DFT results

## Ca2AlTaO6 in I4/m, at 12 GPa
LDA results
remark: doubtful
hole effective mass mh* harmonically averaged over directions: 2.012 m_e

## triclinic ordered Mg0.5Cd0.25Zn0.25Te in P1, #1
PBEsol results
hole effective mass mh* harmonically averaged over directions: 0.292 m_e

## ZrTi3O8 in P-4m2
PBEsol results
hole effective mass mh* harmonically averaged over directions: 2.086 m_e

## monoclinic In3GaAl2N6 (indium gallium aluminum nitride) in Cm, #8
rev-vdW-DF2 results
hole effective mass mh* harmonically averaged over directions: 0.375 m_e

## ZnBi2Te4, sheet, +3.6% biaxial strain in its plane
PBEsol results
remark: doubtful
hole effective mass mh* harmonically averaged over directions: 0.822 m_e

## monoclinic ordered Zr0.5Ti0.5O2 in P2/c, #13
BLYP results
remark: doubtful
hole effective mass mh* harmonically averaged over directions: 1.653 m_e

## w-BN, -1.5% strain applied along the [0001] axis
r²SCAN results
hole effective mass mh* harmonically averaged over directions: 0.679 m_e
E(ε) − E(0): 4.543 meV per atom
longitudinal stress in uniaxial tension (+) or compression (−): -16.73 GPa

## rhombohedral Zr3Sn3N8 (zirconium tin nitride) in R3, #146
r²SCAN results
remark: doubtful
hole effective mass mh* harmonically averaged over directions: 3.051 m_e

## tetragonal Ca2ZrSnO6 (calcium zirconium tin oxide) in P4/mmm, #123
PBE results
remark: doubtful
hole effective mass mh* harmonically averaged over directions: 1.407 m_e

## orthorhombic ordered GeS0.5Se0.5 in Pmn2_1, #31
PBEsol results
hole effective mass mh* harmonically averaged over directions: 0.368 m_e

## tetragonal Zn2SiO4 in I-42d, #122, +3.6% [001] uniaxial strain, lateral dimensions fixed
PBEsol results
hole effective mass mh* harmonically averaged over directions: 3.464 m_e
E(ε) − E(0): 7.626 meV per atom
longitudinal stress in uniaxial tension (+) or compression (−): 6.318 GPa

## rhombohedral NaH6TeO6F in R3, #146, -2.4% [0001] uniaxial strain, lateral dimensions fixed
PBEsol results
remark: doubtful
hole effective mass mh* harmonically averaged over directions: 5.047 m_e

## SrSnHfZrO6 in R3m
PBE results
remark: doubtful
hole effective mass mh* harmonically averaged over directions: 1.273 m_e

## monoclinic ordered Ge0.1Si0.9 in Cm, #8, external pressure of 1.5 GPa
PBEsol results
hole effective mass mh* harmonically averaged over directions: 0.210 m_e

## schuetteite (Hg3SO6) in P3_121, #152, (0001) biaxial strain, ε = +2.4%
r2SCAN+D3(BJ) results
remark: doubtful
hole effective mass mh* harmonically averaged over directions: 1.845 m_e

## monoclinic TiSiO4 in C2, #5, +2% equibiaxial strain in (010), other strain components zero
optB88-vdW results
remark: doubtful
hole effective mass mh* harmonically averaged over directions: 2.012 m_e

## HgPSe2S, two-dimensional structure
r²SCAN results
hole effective mass mh* harmonically averaged over directions: 0.436 m_e

## monoclinic ordered Sc0.5In0.5N in Cm, #8
BLYP results
hole effective mass mh* harmonically averaged over directions: 0.696 m_e

## macedonite (PbTiO3), (110) biaxial strain, ε = -1.6%
PBE+U results
hole effective mass mh* harmonically averaged over directions: 0.537 m_e
E(ε) − E(0): 4.236 meV per atom
⟨σ∥⟩ (tension positive): -2.718 GPa

## Ti2Pt2GeSi in R3m, +2% biaxial strain in the (11-20) plane, other dimensions held
PW91 results
hole effective mass mh* harmonically averaged over directions: 0.687 m_e

## monoclinic Ba2Bi2O5 (barium bismuth oxide) in P2_1/c, #14, (001) biaxial strain, ε = +1.2%
BLYP results
hole effective mass mh* harmonically averaged over directions: 1.531 m_e

## HfSn3O8 in Pmmm, +2.25% shear strain between [100] and [001]
rev-vdW-DF2 results
hole effective mass mh* harmonically averaged over directions: 1.661 m_e

## tetragonal Cs2TiBrI5 in I4mm, #107
vdW-DF results
remark: doubtful
hole effective mass mh* harmonically averaged over directions: 0.905 m_e

## InGaO3 in P63/mmc, +1.6% biaxial strain in the (0001) plane
LDA results
hole effective mass mh* harmonically averaged over directions: 1.518 m_e
E(ε) − E(0): 5.509 meV per atom
⟨σ∥⟩ (tension positive): 4.763 GPa

## WSSe, two-dimensional structure
r²SCAN results
remark: doubtful
hole effective mass mh* harmonically averaged over directions: 0.434 m_e

## orthorhombic CuBiTeCl2 in Cmcm, #63
r2SCAN+D3(BJ) results
hole effective mass mh* harmonically averaged over directions: 1.122 m_e

## rhombohedral ordered LiTa0.5Nb0.5O3 in R3, #146, (0001) biaxial strain, ε = +2.4%
PBEsol results
hole effective mass mh* harmonically averaged over directions: 2.164 m_e
E(ε) − E(0): 7.345 meV per atom
⟨σ∥⟩ (tension positive): 4.944 GPa

## monoclinic H4MnO2Br2 in C2/m, #12, +2% strain applied along the [010] axis
PBEsol results
remark: not the ground state; doubtful
hole effective mass mh* harmonically averaged over directions: 1.744 m_e

## orthorhombic Bi2WO6 (bismuth tungsten oxide) in Cmce, #64
GLLB-SC results
remark: doubtful
hole effective mass mh* harmonically averaged over directions: 2.570 m_e

## monoclinic Sc2Y3AlN6 (scandium yttrium aluminum nitride) in P2/m, #10
vdW-DF results
hole effective mass mh* harmonically averaged over directions: 0.391 m_e

## pseudobrookite-type MgTi2O5
PBEsol results
hole effective mass mh* harmonically averaged over directions: 1.048 m_e

## cubic CsGeBr3 in Pm-3m, #221, using the CsSnBr3 cell parameters
TASK results
hole effective mass mh* harmonically averaged over directions: 0.161 m_e